Simulation summary

Formula & System & Functional & Remark & Result \\
\hline
clean Al(110) surface after uptake of 2.2 H atoms/nm² & reaction H(g) → H(surface), 0.90 nm² cell & rev-vdW-DF2//r²SCAN+rVV10 & r2SCAN+rVV10 missed its lab check & ΔE$_r$ averaged over coverage from 0 to this value -2.36 eV \\
(001) surface of hydroxylated monoclinic HfO$_2$, 7.6 bridging OH groups per nm², following adsorption of 3.8 HCl per nm² & reaction HCl(g) → HCl(surface, split or whole), 1.05 nm² cell & rev-vdW-DF2//r²SCAN+rVV10 & not checked against measurements & ΔE$_r$ averaged over coverage from 0 to this value -1.34 eV; average ΔE of reaction over the coverage range from 1.9 per nm² to the present coverage -1.20 eV \\
initially bare amorphous InGaZnO$_4$ surface at an adsorbed HF coverage of 0.9 nm⁻² & reaction HF(g) → HF(surface, split or whole), 1.16 nm² cell & r²SCAN+rVV10 & not checked against measurements; one patch of a glass that a learned potential made & ΔE$_r$ averaged over coverage from 0 to this value -2.03 eV \\
hydroxylated rutile SnO2(110), with 4.7 terminal OH and 4.7 bridging OH per nm², after adsorbing 0.8 HF per nm² & reaction HF(g) → HF(surface, split or whole), 1.29 nm² cell & rev-vdW-DF2//r²SCAN+rVV10 & not checked against measurements; sensitive to the slab's thickness & ΔE$_r$ averaged over coverage from 0 to this value -0.79 eV \\
α-cristobalite SiO2(101) with 4.9 F per nm², after replacing 2.5 O per nm² by 2 F each & reaction O(surface) + 2 HF(g) → 2 F(surface) + H2O(g), 1.63 nm² cell & RPBE//r²SCAN+rVV10 & not checked against measurements & ΔE$_r$ averaged over coverage from 0 to this value -0.71 eV; average ΔE of reaction over the coverage range from 1.8 per nm² to the present coverage -1.33 eV \\
4H-SiC(0001), with one H on each top Si atom, after adsorbing 12.2 H per nm² & reaction 1/2 H2(g) → H(surface), 0.98 nm² cell & RPBE//r²SCAN+rVV10 & r2SCAN+rVV10 missed its lab check on metals; a rebuilt layer, which a real surface needn't reach; on the hexagonally stacked one of this polytype's two terraces & ΔE$_r$ averaged over coverage from 0 to this value 0.22 eV; average ΔE of reaction over the coverage range from 8.1 per nm² to the present coverage 0.36 eV \\
clean Pt(110) surface after uptake of 13.8 Cl atoms/nm² & reaction HCl(g) → Cl(surface) + 1/2 H2(g), 0.87 nm² cell & rev-vdW-DF2//r²SCAN+rVV10 & r2SCAN+rVV10 missed its lab check; a rebuilt layer, which a real surface needn't reach; its electronic state is in doubt; r2SCAN+rVV10's magnetism here may be an artefact & ΔE$_r$ averaged over coverage from 0 to this value -0.39 eV \\
bare buckled-dimer Si(100), p(2×2) cell, following chlorine adsorption to 1.7 × 10¹⁴ cm⁻² & reaction HCl(g) → Cl(surface) + 1/2 H2(g), 1.18 nm² cell & RPBE//r²SCAN+rVV10 & r2SCAN+rVV10 missed its lab check on metals & ΔE$_r$ averaged over coverage from 0 to this value -1.47 eV \\
clean Ir(100) surface after uptake of 3.4 H atoms/nm² & reaction H(g) → H(surface), 1.18 nm² cell & rev-vdW-DF2//r²SCAN+rVV10 & r2SCAN+rVV10 missed its lab check & ΔE$_r$ averaged over coverage from 0 to this value -3.09 eV \\
clean Cu(100) surface after uptake of 11.8 N atoms/nm² & reaction NH3(g) → N(surface) + 3/2 H2(g), 1.01 nm² cell & RPBE//r²SCAN+rVV10 & r2SCAN+rVV10 missed its lab check; the slab may be too thin & ΔE$_r$ averaged over coverage from 0 to this value 2.22 eV \\
Ge(111), with one H on each top Ge atom, after replacing 4.8 H per nm² by I & reaction H(surface) + HI(g) → I(surface) + H2(g), 1.25 nm² cell & rev-vdW-DF2//r²SCAN+rVV10 & r2SCAN+rVV10 missed its lab check on metals & ΔE$_r$ averaged over coverage from 0 to this value -0.95 eV; average ΔE of reaction over the coverage range from 2.4 per nm² to the present coverage -0.82 eV \\
initially bare Si0.5Ge0.5(100), with buckled dimers (p(2×2)), after adsorbing 6.5 Br per nm² & reaction 1/2 Br2(g) → Br(surface), 1.23 nm² cell & HSE06//r²SCAN+rVV10 & r2SCAN+rVV10 missed its lab check on metals; one random arrangement of the alloy & ΔE$_r$ averaged over coverage from 0 to this value -1.99 eV; average ΔE of reaction over the coverage range from 4.9 per nm² to the present coverage -1.93 eV \\